{"compound": "a-InGaZnO4 obtained at a quenching rate of 270 K ps⁻¹", "system": "In atom (bonded to 5 O; to 6 O without the defect; 3.61 Å from the defect) at interstitial H (charge -1; as a hydroxyl; nearest metals Zn at 2.4 Å, Ga at 2.4 Å, Ga at 2.5 Å, In at 2.7 Å and Zn at 2.7 Å)", "method": "r2SCAN", "remark": "such values missed their lab check, which had only other elements; a learned potential made the glass; the structure isn't a minimum in HSE06; it may ionize in a larger cell; metals trap two of the electrons, and in HSE06 such forms are almost never as stable as charge +1; the sign means little, as η is near 1", "¹¹⁵In NQCC (C_Q) [MHz]": 246, "electric field gradient asymmetry parameter": 0.90}